MgZn₃O₄ (space group P2₁/m); r2SCAN+D3(BJ); ΔH_f: -1.93 eV per atom
LaRh₂SiP (space group I4mm); DFT-r2SCAN; mean atomic volume: 17.0 Å3/atom
LuBi₂O₄At (space group P4/mmm), lead incorporated on the bismuth sublattice (PbBi), 1 in every 8 substituted; DD-r2SCANH (remark: doubtful); total magnetic moment per cell: 0.000 μ_B; largest local magnetic moment (spin contribution): 0.000 μ_B
BaAuP (space group P6₃/mmc); WC; density of states within about 0.4 eV of the Fermi energy: 0.172 states/eV per atom
BaCuSe₂, (001) film, slab thickness of about 9 Å, indexed in the ordered cell, Se atoms nearest the surface replaced with S; DFT-PBEsol; average nearest-neighbour interatomic distance: 2.557 angstrom; out-of-plane distance between the outermost atoms: 6.572 angstrom; nearest-neighbour distance from a substitution site to the rest of the slab: 2.221 angstrom
Hf₂NbSnS₈ (space group P2/m), sheet, 2L; TM; density of states within about 0.2 eV of the Fermi energy: 0.287 states/eV per atom
tin sesquisulfide, neutral sulfur vacancy (VS) (4-fold site) in a sheet, calculated in a cell of 30 atoms; HISS; calculated width of the largest electronic gap close to E_F: 1.293 eV; calculated E_LUMO − E_HOMO: 1.293 eV
(0 0 1)-oriented americium phosphide surface (space group Fm3̄m), slab thickness = 8.4 Å; DFT (LDA); surface energy σ: 1.03 J m-2
hafnium pentatelluride (space group Cm), sheet, 3L; rVV10; cleavage energy E_cl: 0.39 J m-2
Sr₃LaPt₈ (space group Cm), neutral platinum vacancy (VPt) (site 1 of 4), calculated in a cell of 36 atoms; DFT-PBEsol; density of states within about 0.4 eV of the Fermi energy: 0.576 states/eV per atom
La2PtCu3Al4 (space group P-4m2), Si substituting for Al (site 2 of 3), 1 in 16; vdW-DF3-opt1; density of states within about 0.4 eV of the Fermi energy: 0.624 states/eV per atom
Pt₃TeSSe₄ (space group P3m1); DFT (LDA); density of states within about 0.4 eV of the Fermi energy: 0.277 states/eV per atom
(112̄0)-oriented Pb₃SnS₃Se surface (space group R3m), slab thickness = 4.2 Å; DFT (LDA); calculated E_g: 1.31 eV
(1 0 0)-oriented Mg₂ScZn surface (space group I4/mmm), slab thickness = 4.5 Å; DFT (LDA); density of states within about 0.2 eV of the Fermi energy: 0.685 states/eV per atom
Sr₂CuSi (space group R3m), neutral strontium vacancy (VSr) (site 2 of 2), calculated in a cell of 28 atoms; optB88-vdW; density of states within about 0.4 eV of the Fermi energy: 0.621 states/eV per atom
In₆Ga₂P₃As₅ (space group P1), neutral gallium vacancy (VGa) (next to 1 As and 3 P), 32-atom cell, μ_i = μ_i(pure element); r2SCAN+D4; E_f: 4.28 eV
Pt5S4Se3Te3 (space group P1), As substituting for S (site 4 of 4), 1 in 8; v2-sregTM; density of states within about 0.4 eV of the Fermi energy: 0.233 states/eV per atom
HfWO4 (space group I41md), (110) surface, 7.2 Å film; r2SCAN+D3(BJ)-ATM; calculated minimum direct energy gap: 0.373 eV
Cu₅Ge (space group C2/m); SevenNet-0 (machine-learned potential); arithmetic mean of the Voigt and Reuss shear moduli: 22.99 GPa; polycrystalline Young's modulus (Hill): 65.07 GPa; isotropic Poisson ratio (VRH): 0.415; polycrystalline longitudinal sound velocity: 4.264 km/s; transverse elastic wave velocity in the polycrystal: 1.627 km/s; Debye temperature from elastic constants: 237.1 K
MoW₂O₈ (space group Amm2); DFT-r2SCAN; ΔH_f: -2.18 eV per atom
In₃Bi₃TeSe₅ (space group Cm); DFT-PBEsol; arithmetic mean of the Voigt and Reuss shear moduli: 12.59 GPa; polycrystalline Young's modulus (Hill): 33.65 GPa; highest phonon frequency at q = 0 for the cell used in the calculation: 136.9 1/cm; excess enthalpy over a mechanical mixture of R3m InBiTe₂ and R3m InBiSe₂: 7.329 meV/atom; isotropic Poisson ratio (VRH): 0.337; polycrystalline longitudinal sound velocity: 2.682 km/s
VSe₂H (space group R3m); PET-OMAD-S+D3(BJ) (machine-learned potential); incompressibility: 77 GPa
(1 0 0)-oriented LaRu₂GeSi surface (space group I4mm), slab thickness = 8.5 Å; HSE12; density of states within about 0.2 eV of the Fermi energy: 0.579 states/eV per atom
Ti7Nb3, (100) film, about 13 Å thick (on the ordered crystal's own axes), with Ta for the outermost Ti; DFT-HSE06; density of states within about 0.2 eV of the Fermi energy: 1.145 states/eV per atom